Simulation summary

1. Ca3MgSO3 (Amm2, orthorhombic): r2SCAN formation energy -2.75 eV/atom
2. FeCo4Pt6Cu (Pmm2): r2SCAN formation energy -0.19 eV/atom
3. FeNi2 (I4/mmm, tetragonal): r²SCAN+rVV10 (remark: doubtful: it includes the strain energy of another functional's geometry) formation energy -0.07 eV/atom
4. ordered Cs0.75K0.25AcCl4 (R-3m, rhombohedral): PET-MAD-S 1.6 (machine-learned potential) formation energy -2.57 eV/atom
5. Zr5NiZn4 (P4/mmm, tetragonal): PBEsol formation energy -0.30 eV/atom
6. BaAu2P4 (Fddd, orthorhombic): MACE-MPA-0 (machine-learned potential) formation energy -0.47 eV/atom
7. InCrO3 (R-3, rhombohedral): PBEsol formation energy -1.76 eV/atom
8. La5PSb4 (I4/mmm): vdW-DF2 (remark: doubtful: it includes the strain energy of another functional's geometry) formation energy -1.32 eV/atom
9. Nb2Te (P4/nmm, tetragonal): r²SCAN+D3(BJ) formation energy -0.34 eV/atom
10. CuPt-ordered In2PAs (R3m): PET-MAD-S 1.6 (machine-learned potential) formation energy -0.37 eV/atom
11. ZnInAsTe (R3m, rhombohedral): LDA (remark: doubtful: it includes the strain energy of another functional's geometry) formation energy -0.23 eV/atom
12. Ba4CuAu3As4 (Imm2, orthorhombic): r2SCAN formation energy -1.05 eV/atom